Simulation summary

crystal  symmetry  case  method  remark  work function [eV]
AgLaNiSi2 (100) surface  #129  8.3 Å thick layer  DFT-PBEsol  -  3.96
Mn4NbZr (10-10) surface  #164  12.5 Å thick layer  DFT-HSE06  -  3.85
Co2Ni2Pt (10-11) surface  #166  8.9 Å thick layer  r2SCAN+rVV10  -  4.83
HfPt7 (100) surface  #139  5.9 Å thick layer  DFT-HSE06  -  5.20
Ag2Ca3Zn (100) surface  #65  10.2 Å thick layer  DFT-PBEsol  -  2.84
SrPt2InSb  P21/m  (010) surface, 9.0 Å film  r2SCAN+SOC  doubtful: the cells may differ in a second way, such as a distortion that only some of them made, so their differences needn't come from the stated change  3.85
AgAu2CuIn (11-20) surface  #160  4.5 Å thick layer  DFT-HSE06  -  4.57
Cu2Ti (10-10) surface  #191  14.5 Å thick layer  optB86b-vdW  -  4.91